Calculated properties

When MnNb₄C₂S₄ [P2/m, #10] is calculated with DFT-HSE06, the computed bandgap energy is 0.00 eV.
When Li₄Y₃BiSe₈ [R-3m, #166] is calculated with DFT-HSE06, the computed bandgap energy is 2.61 eV.
When CuNi2Br6 [P-1] is calculated with DFT-HSE06, the computed bandgap energy is 1.93 eV.
When C₂₀H₂₀Cl₂MnN₄O₂ [P-1, #2] is calculated with r2SCAN+rVV10, the computed bandgap energy is 1.26 eV.
When weberite-type La3TaO7 [Cmcm] is calculated with DFT-HSE06, the computed bandgap energy is 5.03 eV. When La3TaO7 (Cmcm) is measured, the band gap is 4.6 eV (orthorhombic weberite).
When FrIF4 [I4/mcm] is calculated with DFT-r2SCAN, the computed bandgap energy is 3.56 eV.
When BaCuSe₂ [P4/nmm, #129] is calculated with DFT-HSE06, the computed bandgap energy is 0.00 eV.
We ran DFT-HSE06 on Ca₂EuI₆ [C2/m, #12] and found that its computed bandgap energy is 3.11 eV.